Simulation summary

single Sc atom on S-deficient freestanding monolayer 1T-PtS2, with a closest pair of S atoms removed from the top and bottom surfaces, in its adsorbed configuration by r2SCAN+rVV10 => net Bader charge of Sc 1.74 e, Sc magnetic moment (Hirshfeld) 0.07 Bohr magnetons, net magnetic moment (spin) 1 Bohr magnetons, minimum Sc–Pt separation 2.46 angstrom, minimum Sc–S separation 2.49 angstrom
single Sc impurity in porous organosilicate glass (SiCOH) with methyl groups numbering two-thirds of the Si atoms, q = +1, mean over supercells by DFT (r2SCAN) (remark: the glass is a bond-switching model; a saddle is unconfirmed) => Bader charge of Sc at the migration saddle point 1.93 e, net spin moment at the migration saddle point 0.0 Bohr magnetons, distance from Sc to its nearest atom at the transition state of migration 1.81 angstrom, network deformation energy of the glass in the activated state of the diffusion hop 7.93 eV
cubic RuTi (Pm-3m, No. 221), scandium atom occupying a ruthenium lattice site by DFT (r2SCAN) => Sc Bader charge 1.24 e, local magnetic moment on Sc 0 Bohr magnetons, relaxation volume 7.7 Å3, nearest Sc–Ti separation 2.74 angstrom, nearest Sc–Ru separation 3.06 angstrom